Calculated properties

- titanium trialuminide (#139), interstitial chlorine atom (Clᵢ), most stable site, Cl next to 3 Al and 2 Ti, host Al displaced off the lattice sites, Cl taken from Cl2 gas: RPBE on rescaled r²SCAN geometries (remark: not checked against measurements) solution energy (without zero-point energy) 3.79 eV, solution energy (with zero-point energy from r2SCAN) 3.83 eV
- gas-phase dissociative electron attachment e⁻ + CF3COMe → CF3CO⁻ + CH3, parent molecule: 1,1,1-trifluoroacetone: B2GP-PLYP-D3(BJ)//ωB97X-D3(BJ) (remark: not checked against measurements) thermochemical threshold energy at 0 K 2.25 eV